Compound & Symmetry & System & Functional & Remark & Result \\
\hline
HfGe2 & Cmcm & r2SCAN structure, axes c < a < b & HSE06 + Boltzmann transport with a constant mean free path & not checked against measurements & three-axis-averaged transverse orbital Δρ/ρ(0) at Bℓ = 100 T nm (ℓ the mean free path) 3.2 %; three-axis-averaged transverse orbital Δρ/ρ(0) at Bℓ = 1000 T nm (ℓ the mean free path) 75 %; orbital Δρ/ρ (B ∥ I, three-axis average, Bℓ = 100 T nm) 2.1 %; orbital Δρ/ρ (B ∥ I, three-axis average, Bℓ = 1000 T nm) 38 % \\
gas-phase protolysis Ru(EtCp)2 + HCl → Ru(EtCp)Cl + EtCpH & - & EtCpH: 1-ethylcyclopentadiene & ωB97X-D3(BJ) & - & interatomic distance R(Ru-Cl) of the newly created bond in the first product 2.26 Å; Mayer bond order (MBO) of the newly formed Ru–Cl bond in the first product 0.87; Hirshfeld charge of Ru in the first product 0.32 e; newly formed H–C bond distance in product 2 1.11 Å; Mayer bond order (MBO) of the newly formed H–C bond in the second product 0.92 \\
alpha-quartz SiO2 & P3221 & vacancy of O next to a vacancy of Si, charge +1, spin 1/2, about C1 symmetry, nucleus: O with 1 O at 1.32 Å and 1 Si at 1.89 Å, 1.32 Å from the atom with the most spin & DD-PBE0 on HSE06 geometries & this charge is never the stable one & isotropic hyperfine parameter a for ¹⁷O -66.4 MHz; oxygen-17 anisotropic hyperfine constant b, defined by A∥ = a + 2b -79.7 MHz; nuclear quadrupole coupling constant of ¹⁷O -14.9 MHz; atomic spin population (Voronoi partitioning) 0.434 electrons \\
3C-carborundum & F-43m, #216 & substitutional In impurity at the C site, defect conc. 1E20/cm3, q = +2, 3 unpaired e⁻, excl. free-carrier scattering & PBEsol (partly with r2SCAN force constants) + T-matrix and Boltzmann transport & the same calculation in r2SCAN missed its lab check on dopants that give free carriers; the defect's scattering is probably a little low; leaves out scattering by the defect's spin or reorientation; may not be converged in the phonon mesh; from a small supercell, whose images affect the defect strongly & κ_lat(200 K) 207 W/(m K); κ_lat(400 K) 141 W/(m K); κ_lat(600 K) 107 W/(m K) \\
β-Si3N4 & P63/m & interstitial Ge, in the lowest form on its migration path & r²SCAN & not checked against measurements & defect relaxation volume for q = 0 5.0 Å3 \\
amorphous Al2O3 with a surface fluorine concentration of 7.2 at./nm² & - & band of the Al-F stretch of F bonded to Al (the lower in wavenumber of 2 such; 2 modes per cell), 1.1 nm² supercell & GGA-PBEsol & such values missed their lab check in r2SCAN+rVV10; one small patch, and a learned potential made the glass & intensity-weighted band centre (harmonic) 832 1/cm \\
rupture of the Zr–O linkage of Zr(OH)3–OSi(OH)3 (a molecular model of zirconium silicate) on reaction with HCl in water & - & reactants plus 3 explicit H2O, preformed etchant complex conc. 1 M, incoming group attaches to the metal first & r2SCAN-D4/SMD//B3LYP-D4 & this method missed its lab check; the vibrations don't confirm a saddle; the metal has fewer neighbors than in many solids, so may react far more easily than its film; the metal may hold too few waters; ωB97M-V's barriers on metals are below measured ones; forms with a further bridge, which can be much lower, were left out & effective activation Gibbs energy at 25 °C (maximum rise above the lowest preceding minimum, reactants included) 62.5 kJ/mol; log10(k_Eyring/s⁻¹) per bond at 25 °C with 1 mol/L pre-associated etchant 1.8 \\
H3PO4-induced Si–O scission of Si(NH2)3-OSiH3 (SiON cluster model) in water & - & associative attack at 1 molar etchant, with 3 more water molecules included explicitly & ωB97M-V/SMD//B3LYP-D4 & this method missed its lab check & electronic energy ΔE of the prereaction complex referenced to the free reactants -78.1 kJ/mol; electronic energy of the Si–O bond-forming first transition state with respect to the separated reactants -69.3 kJ/mol; relative electronic energy of the first intermediate (adduct, separated reactants = 0) -108.3 kJ/mol; TS2 electronic energy (2 × H transfer, vs. free reactants) -67.5 kJ/mol; INT2 (adduct) electronic energy relative to infinitely separated reactants -68.7 kJ/mol; electronic energy of the third transition state (Si–O bond breaking) with respect to the separated reactants -58.3 kJ/mol \\